{"formula": "Cs12Ba6MnMo11O48", "sg": "P1", "xc": "r²SCAN+U", "formation energy [eV per atom]": -2.4}
{"formula": "Ti3NbFe6Sb4", "sg": "Cmm2", "xc": "DFT-r2SCAN", "formation energy [eV per atom]": -0.2}